First-principles data

monoclinic Rb₂CaHfSe₄ (C2/m) by DFT (PBEsol) -> lattice parameter a 15.78 Å, unit-cell edge length b 4.045 Å, unit cell dimension c 7.217 Å, ρ 5.164 g/cm³, average nearest-neighbor distance 2.875 Å, lattice angle β of the conventional cell 99.93 deg
monoclinic BiSb₃Se₂Te₄ (Cm), (010) facet, film 4.2 angstroms in thickness by PBE+D3(BJ) -> E_vac − E_CBM 3.51 eV
gallium oxide (Ga₂O₃), (100)-oriented slab, around 12 Å in thickness by HSE06@PBE -> calculated lowest direct bandgap 4.194 eV
cubic NbSeBr (F4̄3m), (001) facet, film 10.3 angstroms in thickness by DFT (PBE) -> E_vac − E_CBM 4.46 eV